Computed values

Ti2AlN (P63/mmc) by HSEsol -> bulk modulus 184 GPa; vs measured: bulk modulus 169 GPa (MAX phase)